compound, symmetry, system, method, result
BiS2, C2/m, -, r²SCAN+rVV10, maximum directional lattice thermal conductivity at room temperature from the Boltzmann transport equation with r2SCAN 2.52 W m-1 K-1
Sc2TiO5, Cmcm, temperature: 300, r²SCAN, "maximum directional lattice thermal conductivity at room temperature from the Boltzmann transport equation with r2SCAN 9.54 W m-1 K-1; isotropic average of the lattice thermal conductivity tensor at room temperature without isotopic disorder (phonon Boltzmann equation, r2SCAN meta-GGA) 8.99 W m-1 K-1; four-phonon scattering fraction for heat-carrying modes at room temperature from the Boltzmann transport equation with r2SCAN 7.9 %; mean free path above which phonons carry half of the heat at room temperature (Boltzmann transport, r²SCAN) 40.4 nm; lattice thermal conductivity along the a axis at room temperature from the Boltzmann transport equation with r2SCAN 9.26 W m-1 K-1; κ_L along b at room temperature (r2SCAN, phonon BTE) 8.12 W m-1 K-1"
PbB4O7, Pmn21, -, r²SCAN+rVV10, maximum directional lattice thermal conductivity at room temperature from the Boltzmann transport equation with r2SCAN 11.74 W m-1 K-1
CdGaPS, Pca21, temperature: 300, r²SCAN, "maximum directional lattice thermal conductivity at room temperature from the Boltzmann transport equation with r2SCAN 12.10 W m-1 K-1; isotropic average of the lattice thermal conductivity tensor at room temperature without isotopic disorder (phonon Boltzmann equation, r2SCAN meta-GGA) 10.99 W m-1 K-1; four-phonon scattering fraction for heat-carrying modes at room temperature from the Boltzmann transport equation with r2SCAN 14.0 %; mean free path above which phonons carry half of the heat at room temperature (Boltzmann transport, r²SCAN) 326.4 nm; lattice thermal conductivity along the a axis at room temperature from the Boltzmann transport equation with r2SCAN 10.51 W m-1 K-1; κ_L along b at room temperature (r2SCAN, phonon BTE) 9.41 W m-1 K-1"
tetragonal AgCuCdSiSe4, I-4, -, r²SCAN, maximum directional lattice thermal conductivity at room temperature from the Boltzmann transport equation with r2SCAN 1.22 W m-1 K-1
2H beta-GaSe, -, -, r²SCAN+rVV10, maximum directional lattice thermal conductivity at room temperature from the Boltzmann transport equation with r2SCAN 26.56 W m-1 K-1
MgCd3Se4, P-43m, -, r²SCAN, maximum directional lattice thermal conductivity at room temperature from the Boltzmann transport equation with r2SCAN 5.31 W m-1 K-1
monoclinic Mg2Si5N8, Cc, "temperature: 300, grain: 1", r²SCAN, "maximum directional lattice thermal conductivity at room temperature from the Boltzmann transport equation with r2SCAN 11.64 W m-1 K-1; isotropic average of the lattice thermal conductivity tensor at room temperature without isotopic disorder (phonon Boltzmann equation, r2SCAN meta-GGA) 9.06 W m-1 K-1; four-phonon scattering fraction for heat-carrying modes at room temperature from the Boltzmann transport equation with r2SCAN 10.0 %; mean free path above which phonons carry half of the heat at room temperature (Boltzmann transport, r²SCAN) 178.6 nm; lattice thermal conductivity along the a axis at room temperature from the Boltzmann transport equation with r2SCAN 9.62 W m-1 K-1; κ_L along b at room temperature (r2SCAN, phonon BTE) 6.60 W m-1 K-1"
monoclinic InGaTe3, Cc, -, r²SCAN, maximum directional lattice thermal conductivity at room temperature from the Boltzmann transport equation with r2SCAN 2.27 W m-1 K-1
β-CdC2O4, -, -, r²SCAN, maximum directional lattice thermal conductivity at room temperature from the Boltzmann transport equation with r2SCAN 5.96 W m-1 K-1
inverse spinel Zn2SnO4, Imma, -, r²SCAN, maximum directional lattice thermal conductivity at room temperature from the Boltzmann transport equation with r2SCAN 14.96 W m-1 K-1
monazite-type PrVO4, -, -, r²SCAN, maximum directional lattice thermal conductivity at room temperature from the Boltzmann transport equation with r2SCAN 2.69 W m-1 K-1